First-principles data

Calculations on a boron-on-magnesium substitution (BMg) in ordered Mg0.5Zn0.5Se in P-4m2 (ordered phase of the alloy) with r2SCAN+rVV10 yield a closest boron–selenium distance, charge state -1 of 2.15 Å and a boron displacement from the lattice site in the -1 charge state of 1.46 Å.